First-principles data

* PdSb2(110) [Pa-3] grown on CaF2(110) [Fm-3m]: r²SCAN+rVV10 shortest interfacial contact distance 2.48 Å, interface dipole (ID) 1.07 eV
* film of CuAu(101) on corundum-structured Al2O3(0001): r²SCAN+rVV10 interlayer distance at the interface 2.08 Å
* CdTe/Hg0.4375Cd0.3125Mg0.25Se0.125Te0.875 interface on CdTe(110): HSE06 + spin-orbit coupling conduction-band offset (second layer minus the first layer) -0.472 eV, valence-band offset (first layer minus the second layer) -0.031 eV, computed band gap E_g of the first layer 1.266 eV, computed band gap E_g of the second layer 0.764 eV
* film of MoN on diamond(001): r²SCAN with HSE06 band edges (remark: this method failed its lab check) Schottky barrier to the conduction band 3.84 eV, Schottky barrier to the valence band 1.45 eV
* TiTe2(0001) [P-3m1] grown on InGaSb2(100) [P-4m2] [zincblende (110)]: r²SCAN+rVV10 (remark: this method failed a lab check: work of separation) work of separation per unit area 0.25 J/m2
* film of Cu(111) on CaSnO3(001): r²SCAN+rVV10 interlayer distance at the interface 1.63 Å
* LiO(10-10) [P6_3/mmc] grown on ZnSe(110) [F-43m]: r²SCAN+rVV10 work of separation per unit area 0.18 J/m2, shortest interfacial contact distance 2.66 Å, interface dipole (ID) -0.34 eV
* amorphous Sm0.6Ti0.4O1.7 on GaN: DFT (r2SCAN) (remark: a learned potential made the glass) gate dielectric density 5.736 g cm⁻³, electronic contribution to the insulator's dielectric constant 4.145
* 1L-WSi2N4/1L-Mo0.75W0.25Te2: r²SCAN+rVV10 with HSE06 band edges conduction-band offset (top layer minus the bottom layer) 0.650 eV
* 1L-Mo0.25W0.75Te2/1L-In2Se3-oct: r²SCAN+rVV10 (remark: unreliable, as it has next to no gap) binding energy per unit area 15.75 meV Å⁻², van der Waals gap 3.635 Å, interfacial dipole shift -0.336 eV
* C2/m TaTe2(20-1) on P42/nmc ZrO2(101): r²SCAN+rVV10 shortest interfacial contact distance 3.20 Å, interface dipole (ID) -0.49 eV
* InAs channel with an a-La0.5Ta0.5O1.71N0.19 dielectric: r²SCAN with hybrid band edges (remark: a learned potential made the glass; this method failed its lab check) conduction-band offset (insulator minus the semiconductor) 3.13 eV, valence-band offset (semiconductor minus the insulator) 1.565 eV